* CuInSe2 (space group P3m1): DFT-r2SCAN formation energy -0.49 eV/atom [experimental value: CuInSe2 (I-42d): formation enthalpy = -200 kJ/mol]
* Sc3YAl2N6 (space group No. 164): DFT-PBEsol formation energy -1.67 eV/atom
* Cd5Se3Te2 (space group No. 12): DFT (LDA) (remark: doubtful: it includes the strain energy of another functional's geometry) formation energy -0.37 eV/atom
* AlB2P2As (space group No. 119): r2SCAN-L formation energy -0.25 eV/atom
* Ba2RuN2 (space group No. 139): SCAN formation energy -0.59 eV/atom
* Zr2CS (space group R3m): DFT (LDA) formation energy -1.61 eV/atom
* Be3CdSe2Te2 (space group No. 42): DFT-PBEsol formation energy -0.48 eV/atom
* GaSb: DFT-HSE06 (remark: doubtful: it includes the strain energy of another functional's geometry) formation energy -0.25 eV/atom [experimental value: formation enthalpy = -41.8 kJ/mol (298 K)]
* SnHgS2 (space group No. 164): DFT-r2SCAN formation energy -0.36 eV/atom
* TaMoN2 (space group Pmm2): DFT-r2SCAN formation energy -0.88 eV/atom
* Sn3PbGe4Si4 (space group No. 1): DFT-PBEsol formation energy 0.12 eV/atom
* ScInGa2N4 (space group No. 82): optB88-vdW formation energy -0.77 eV/atom
* BaSrSn (space group No. 216): MS-PBEl formation energy -0.61 eV/atom
* CdMg4S2Te3 (space group No. 8): PET-OMAD-S+D3(BJ) (machine-learned potential) formation energy -0.90 eV/atom
* KYRuH6 (space group No. 216): DFT (LDA) formation energy -0.56 eV/atom
* LuWN3 (space group No. 161): DFT-PBEsol formation energy -1.05 eV/atom